Simulation summary

* HfO2 (Pca21), Al on Hf's site next to N on O's site, charge +3, at a 3-fold site of O, C1 symmetry, atom: the defect's N, with 2 O and 1 Al as neighbours: r2SCAN largest principal self-force constant with all other atoms frozen 45.6 eV/Å², self-force constant along the middle principal axis with the rest of the lattice frozen 29.3 eV/Å², smallest eigenvalue of the on-site force-constant matrix with all other atoms held fixed 9.06 eV/Å²
* ordered Hf0.5Zr0.5O2 (Pc), defect pair of C substituting for O and Sr substituting for Hf, polar orthorhombic phase, Hf and Zr in alternate (001) planes, charge -2, at a 4-fold site of O, C1 symmetry, atom: the defect's C, with 1 O, 2 Zr, 1 Hf and 1 Sr as neighbours: r2SCAN largest principal self-force constant with all other atoms frozen 31.1 eV/Å², self-force constant along the middle principal axis with the rest of the lattice frozen 14.8 eV/Å², smallest eigenvalue of the on-site force-constant matrix with all other atoms held fixed 11.1 eV/Å²